- orthorhombic AlAu2Hf2 (space group Cmmm): DFT (r2SCAN) electronic density of states N(E_F) with SO coupling 0.56 per eV per atom
- monoclinic Sb4Y3Zr (space group P2/c): r2SCAN+rVV10 electronic density of states N(E_F) with SO coupling 0.31 per eV per atom
- orthorhombic Ru6Ti5W (space group Immm): DFT (r2SCAN) electronic density of states N(E_F) with SO coupling 0.43 per eV per atom, cohesive energy with SOC 6.27 eV atom⁻¹
- tetragonal CuHf4Ir3 (space group I4/mmm): DFT (r2SCAN) electronic density of states N(E_F) with SO coupling 0.54 per eV per atom, cohesive energy with SOC 6.71 eV atom⁻¹
- monoclinic Ca2HfO6Sc (space group P21/c): DFT (r2SCAN) electronic density of states N(E_F) with SO coupling 0.74 per eV per atom, cohesive energy with SOC 6.45 eV atom⁻¹
- monoclinic SSbSn4Te2 (space group P2/m): r2SCAN+rVV10 electronic density of states N(E_F) with SO coupling 0.38 per eV per atom
- monoclinic CrTe4TiV (space group Cm): DFT (r2SCAN) electronic density of states N(E_F) with SO coupling 0.27 per eV per atom
- tetragonal Al8Au4GaLa (space group I4/mmm): DFT (r2SCAN) electronic density of states N(E_F) with SO coupling 0.27 per eV per atom
- monoclinic Au2Mn2Pd (space group C2/m): DFT (r2SCAN) electronic density of states N(E_F) with SO coupling 0.34 per eV per atom
- orthorhombic NbSbSn (space group Fddd): DFT (r2SCAN) electronic density of states N(E_F) with SO coupling 0.37 per eV per atom
- Zr5Ga2Bi2 (space group Cmce): DFT (r2SCAN) electronic density of states N(E_F) with SO coupling 0.70 per eV per atom
- hexagonal GeHf2N (space group P63/mmc): DFT (r2SCAN) electronic density of states N(E_F) with SO coupling 0.34 per eV per atom
- rhombohedral PdSn2Sr (space group R-3m): DFT (r2SCAN) electronic density of states N(E_F) with SO coupling 0.30 per eV per atom
- tetragonal Ag2InSn (space group P4/mmm): DFT (r2SCAN) electronic density of states N(E_F) with SO coupling 0.31 per eV per atom
- orthorhombic BaPtZn3 (space group Cmcm): DFT (r2SCAN) electronic density of states N(E_F) with SO coupling 0.43 per eV per atom
- ZrIrIn5 (space group P4/mmm): DFT (r2SCAN) electronic density of states N(E_F) with SO coupling 0.43 per eV per atom
- cubic IrRuSc2 (space group Fm-3m): DFT (r2SCAN) electronic density of states N(E_F) with SO coupling 0.49 per eV per atom, cohesive energy with SOC 6.01 eV atom⁻¹
- SrPtAl3 (space group Pnma): DFT (r2SCAN) electronic density of states N(E_F) with SO coupling 0.33 per eV per atom
- monoclinic BaBi4Sr5 (space group C2/m): r2SCAN+rVV10 electronic density of states N(E_F) with SO coupling 0.04 per eV per atom
- Pt2RhTe6 (space group P-31m): r2SCAN+rVV10 electronic density of states N(E_F) with SO coupling 0.19 per eV per atom
- Sb3As (space group R-3m): r2SCAN+rVV10 electronic density of states N(E_F) with SO coupling 0.34 per eV per atom
- Ba8Au5 (space group C2/m): DFT (r2SCAN) electronic density of states N(E_F) with SO coupling 0.86 per eV per atom
- monoclinic Co2La8Pt3 (space group C2/m): DFT (r2SCAN) electronic density of states N(E_F) with SO coupling 0.79 per eV per atom, cohesive energy with SOC 4.80 eV atom⁻¹
- monoclinic Ta4Ti4W3 (space group C2/m): DFT (r2SCAN) electronic density of states N(E_F) with SO coupling 0.89 per eV per atom, cohesive energy with SOC 6.50 eV atom⁻¹
- tetragonal P4W5 (space group I4/m): DFT (r2SCAN) electronic density of states N(E_F) with SO coupling 0.32 per eV per atom, cohesive energy with SOC 6.06 eV atom⁻¹
- hexagonal Sb5ScU3 (space group P63/mcm): r2SCAN+rVV10 electronic density of states N(E_F) with SO coupling 0.65 per eV per atom
- cubic Co6PtSc12 (space group Im-3): DFT (r2SCAN) electronic density of states N(E_F) with SO coupling 0.86 per eV per atom, cohesive energy with SOC 4.52 eV atom⁻¹
- Pt4Cu3Al (space group I4/mmm): DFT (r2SCAN) electronic density of states N(E_F) with SO coupling 0.38 per eV per atom, cohesive energy with SOC 4.94 eV atom⁻¹
- hexagonal FeSb2Sc3Zr3 (space group P-62m): DFT (r2SCAN) electronic density of states N(E_F) with SO coupling 0.51 per eV per atom
- V4Au2CN (space group P-3m1): DFT (r2SCAN) electronic density of states N(E_F) with SO coupling 0.57 per eV per atom
- rhombohedral Ag2BaSn2Sr2 (space group R-3m): DFT (r2SCAN) electronic density of states N(E_F) with SO coupling 0.12 per eV per atom
- NiAuIn (space group Imma): DFT (r2SCAN) electronic density of states N(E_F) with SO coupling 0.39 per eV per atom